Computed values

r²SCAN+rVV10 run on single manganese atom on the (0001) face of ruthenium (remark: this method missed its lab check on barriers) finished: ΔE_hop, easy direction = 0.154 eV
RPBE run on adsorbed Ru monomer on Cu(110) stretched biaxially by 3% (remark: not checked against measurements; the adatom is metastable, as it's lower once it enters or rearranges the surface) finished: ΔE_hop, easy direction = 0.365 eV, second-lowest directional hopping barrier for surface diffusion = 1.546 eV, barrier for replacement of a surface-layer atom by the adatom (exchange process) = 0.327 eV